First-principles data

optB88-vdW//rev-vdW-DF2 predicts that the reaction RuO2* → RuO* + O* on Ru(0001) precovered with 5.9 I per nm² (1.02 nm² cell) (remark: the same calculation in rev-vdW-DF2 missed its lab check on clean surfaces' barriers; the barrier may be too high, as the path starts above the reactants' lowest state; any barrier to entering the layer is left out) has an energy of the transition state relative to the gas-phase reactant of -3.65 eV.

optB88-vdW//rev-vdW-DF2 predicts that the reaction Rh(cod)(Cp)* → Rh(cyclo[CCHCHCHCH])(cod)* + H* on Rh(111) precovered with 10.2 H per nm² (1.57 nm² cell, cod: 1,5-cyclooctadiene) (remark: the same calculation in rev-vdW-DF2 missed its lab check on clean surfaces' barriers; the barrier may be too high, as the path starts above the reactants' lowest state; any barrier to entering the layer is left out) has an energy of the transition state relative to the gas-phase reactant of -0.96 eV.

RPBE//rev-vdW-DF2 predicts that the reaction cyclo[CH2CH2CH2CH2CHCH]* → cyclo[CH2CH2CH2CHCHCH]* + H* on Ru/Si-terminated CsCl-type RuSi(110) has an energy of the transition state relative to the gas-phase reactant of 1.35 eV.

RPBE//rev-vdW-DF2 gives SiH3OC(CH3)(CHC(CH3)(O))(ads) → SiH2OC(CH3)(CHC(CH3)(O))(ads) + H(ads) on CoSi2(110) (Co/Si-terminated) (remark: it probably has a faster way to split) an energy of the transition state relative to the gas-phase reactant of 0.20 eV.

optB88-vdW//rev-vdW-DF2 predicts that the reaction Cu(hfac)2* → Cu(CF3C(O)CC(CF3)O)(hfac)* + H* on Al-terminated θ-CuAl2(001) precovered with 0.5 hfac per nm² (1.83 nm² cell, hfac: hexafluoroacetylacetonate) (remark: the same calculation in rev-vdW-DF2 missed its lab check on clean surfaces' barriers; the surface itself rearranges) has an energy of the transition state relative to the gas-phase reactant of -3.86 eV and an energy of the transition state less that on the clean surface, both relative to the gas of 0.60 eV.

rev-vdW-DF2 gives the reaction AlFI2* → AlI2* + F* on Al/Co-terminated CoAl(110) (remark: this method missed its lab check; the barrier may be too low, as DFT didn't follow the whole path) an energy of the transition state relative to the gas-phase reactant of -1.70 eV.

rev-vdW-DF2 gives the reaction SiH3Cl* → SiH3* + Cl* on Si-terminated C54-TiSi2(111) precovered with 10.3 Cl per nm² (surface cell area 1.36 nm²) (remark: this method missed its lab check on clean surfaces' barriers; the layer has a lower arrangement that the search missed; the barrier may be too high, as the path starts above the reactants' lowest state; the surface itself rearranges; counts from the reactant's rearranged layer; the top may be too high, as its layer is in a higher form than the reactant's; may include a further rebuilding of the surface) an energy of the transition state relative to the gas-phase reactant of 2.01 eV.

rev-vdW-DF2 predicts that the reaction Mo((CH3)3CN)2(N(CH3)2)2* → Mo((CH3)3CN)(N(CH3)2)2* + (CH3)3CN* on Mo(110) precovered with 1.1 (CH3)3CN per nm² (surface cell area 1.75 nm²) (remark: this method missed its lab check on clean surfaces' barriers; only an estimate, as no saddle converged) has an energy of the transition state relative to the gas-phase reactant of -3.66 eV and an energy of the transition state less that on the clean surface, both relative to the gas of 0.56 eV.

rev-vdW-DF2 predicts that the elementary step *SiH3OC(CH3)(CHC(CH3)(O)) → *acac + *SiH3 over PtSi(011) (Si-terminated, cell with b < a < c) (acac: acetylacetonate) (remark: this method missed its lab check; the saddle is mainly another motion than the bond's breaking) has an energy of the transition state relative to the gas-phase reactant of -1.38 eV.

r2SCAN+rVV10//rev-vdW-DF2 gives the reaction CoCp2* → Co(cyclo[CCHCHCHCH])(Cp)* + H* on Co/Si-terminated CoSi(100) (remark: the same calculation in rev-vdW-DF2 missed its lab check; the slab's lower magnetic state isn't used) an energy of the transition state relative to the gas-phase reactant of -1.26 eV.

optB88-vdW//rev-vdW-DF2 predicts that loss of one I atom from adsorbed SiI2 to the surface, forming SiI* and I*, on Si-terminated NbSi2(10-12) (remark: the same calculation in rev-vdW-DF2 missed its lab check) has an energy of the transition state relative to the gas-phase reactant of -2.26 eV.

RPBE//rev-vdW-DF2 predicts that the reaction Al(CH3CH(CH2)CH3)3* → Al(CH3CH(CH2)CH3)2* + CH3CH(CH2)CH3* on Al-terminated RuAl(100) has an energy of the transition state relative to the gas-phase reactant of 0.55 eV.